Relaxed structures from a DFT study of Th at the coincidence interface of Ir(111) with TiN(001)

They can include metastable forms and reference structures, such as a clean host or a free molecule. Learned potentials proposed many of the starting structures, and made any amorphous part.

A slab (Ir96N44ThTi44), relaxed in r2SCAN with the first 38 atoms held:
185
Lattice="-2.7187 9.4178 0 -10.8748 0 0 0 0 32.82" pbc="T T F"
N -5.937 3.401 12.62
N -4.242 0.839 12.66
N -7.629 5.966 12.664
N -11.836 6.86 12.755
N -9.361 8.602 12.848
N -13.565 9.404 12.761
Ti -6.284 1.342 12.916
N -8.371 1.734 12.872
Ti -3.92 2.897 12.92
Ti -7.946 3.894 12.921
N -10.057 4.355 12.94
N -3.48 5.051 12.913
Ti -5.589 5.459 12.915
N -5.197 7.61 12.901
Ti -2.211 0.412 13.002
Ti -10.405 1.964 12.961
N -1.811 2.458 12.957
Ti -12.258 4.905 12.988
Ti -9.641 6.406 12.987
Ti -3.129 7.415 12.988
Ti -7.311 8.134 12.992
Ti -11.398 8.884 12.959
Ir -7.953 2.192 15.015
Ir -2.466 2.212 15.036
Ir -3.888 4.589 14.987
Ir -5.247 6.966 15.037
Ir -9.377 4.56 15.053
Ir -9.305 9.245 15.056
Ir -5.199 2.216 15.267
Ir -6.604 4.586 15.267
Ir -10.712 6.916 15.329
Ir -7.972 6.931 15.275
Ir -6.56 9.273 15.293
Ir -3.856 9.263 15.343
Ir -10.679 2.202 15.418
Ir -12.03 4.558 15.425
Ir -2.5 6.92 15.391
Ir -12.048 9.262 15.391
Th -4.289 6.404 4.583
N -5.486 5.595 6.322
N -3.128 7.214 6.341
N -2.107 0.465 6.546
N -6.308 1.288 6.497
N -3.79 2.924 6.529
N -8.024 3.838 6.49
N -9.762 6.401 6.505
N -7.341 8.176 6.519
N -11.499 8.976 6.513
N -10.489 2.109 6.551
Ti -5.964 3.332 6.625
N -12.164 4.626 6.574
Ti -7.763 5.968 6.625
Ti -10.829 0.059 6.675
Ti -4.221 0.91 6.681
Ti -8.403 1.703 6.702
Ti -1.682 2.484 6.744
Ti -10.133 4.203 6.723
Ti -3.279 4.861 6.695
Ti -11.762 6.832 6.662
Ti -5.346 7.939 6.677
Ti -9.385 8.61 6.687
N -4.205 0.846 8.636
N -5.92 3.417 8.582
Ti -8.002 3.878 8.647
Ti -5.523 5.569 8.566
N -7.649 5.982 8.593
N -11.86 6.827 8.63
Ti -3.103 7.241 8.607
N -2.712 9.392 8.642
Ti -2.085 0.391 8.704
Ti -6.31 1.282 8.664
N -8.4 1.696 8.669
Ti -10.493 2.112 8.732
N -1.708 2.542 8.733
Ti -3.819 2.991 8.688
N -10.118 4.256 8.705
Ti -12.214 4.71 8.729
N -3.437 5.116 8.704
Ti -9.754 6.409 8.663
N -5.19 7.694 8.685
Ti -7.294 8.094 8.662
N -9.394 8.553 8.656
Ti -11.511 8.935 8.676
Ti -4.194 0.821 10.717
Ti -8.387 1.71 10.736
Ti -5.93 3.416 10.67
N -5.541 5.55 10.742
Ti -7.659 5.988 10.702
Ti -11.839 6.848 10.738
Ti -5.185 7.655 10.749
Ti -9.371 8.568 10.725
Ti -2.718 9.391 10.743
N -2.1 0.398 10.824
N -6.309 1.268 10.767
N -3.814 2.977 10.787
N -8.035 3.837 10.771
Ti -10.119 4.273 10.816
Ti -3.457 5.122 10.776
N -9.746 6.416 10.799
N -3.093 7.256 10.792
N -7.285 8.117 10.786
N -11.47 8.981 10.799
N -10.498 2.131 10.857
Ti -1.727 2.543 10.851
N -12.219 4.685 10.863
Ir -6.646 1.391 17.389
Ir -8.015 3.748 17.402
Ir -5.255 3.78 17.438
Ir -3.898 1.443 17.46
Ir -1.195 1.411 17.54
Ir -2.564 3.76 17.49
Ir -9.367 6.103 17.484
Ir -6.614 6.12 17.452
Ir -3.926 6.13 17.464
Ir -10.705 8.484 17.535
Ir -7.993 8.465 17.47
Ir -5.261 8.494 17.497
Ir -9.339 1.422 17.556
Ir -10.692 3.767 17.576
Ir -12.056 6.107 17.589
Ir -2.542 8.459 17.581
Ir -10.702 0.629 19.73
Ir -7.971 0.632 19.716
Ir -5.269 0.632 19.659
Ir -2.563 0.631 19.711
Ir -9.326 2.984 19.739
Ir -6.626 2.979 19.654
Ir -3.923 2.985 19.695
Ir -1.2 2.981 19.718
Ir -7.978 5.331 19.667
Ir -5.275 5.333 19.682
Ir -2.569 5.332 19.716
Ir -12.052 7.69 19.744
Ir -9.334 7.692 19.703
Ir -6.628 7.694 19.677
Ir -3.927 7.686 19.717
Ir -10.687 5.336 19.751
Ir -10.706 2.204 21.942
Ir -7.978 2.2 21.935
Ir -5.273 2.201 21.924
Ir -2.555 2.198 21.927
Ir -6.625 4.548 21.928
Ir -12.068 4.556 21.944
Ir -9.337 4.554 21.942
Ir -3.916 4.552 21.928
Ir -10.699 6.909 21.95
Ir -7.984 6.9 21.933
Ir -5.276 6.906 21.922
Ir -2.549 6.903 21.938
Ir -12.062 9.267 21.942
Ir -9.338 9.261 21.928
Ir -6.633 9.264 21.923
Ir -3.91 9.259 21.932
Ir -9.344 1.413 24.146
Ir -6.626 1.41 24.141
Ir -3.915 1.411 24.136
Ir -1.195 1.413 24.135
Ir -10.706 3.767 24.145
Ir -7.983 3.765 24.149
Ir -5.272 3.763 24.144
Ir -2.556 3.766 24.141
Ir -12.068 6.122 24.148
Ir -6.629 6.117 24.138
Ir -3.916 6.12 24.14
Ir -10.702 8.478 24.147
Ir -7.988 8.473 24.138
Ir -5.276 8.474 24.135
Ir -2.553 8.477 24.137
Ir -9.342 6.12 24.151
Ir -10.711 0.627 26.309
Ir -7.987 0.627 26.317
Ir -5.271 0.62 26.314
Ir -2.553 0.627 26.307
Ir -9.348 2.981 26.317
Ir -6.63 2.976 26.319
Ir -3.914 2.977 26.311
Ir -1.195 2.981 26.31
Ir -10.709 5.336 26.314
Ir -7.988 5.333 26.319
Ir -5.272 5.331 26.312
Ir -2.553 5.338 26.313
Ir -12.07 7.691 26.311
Ir -9.345 7.691 26.318
Ir -6.631 7.684 26.311
Ir -3.914 7.692 26.308
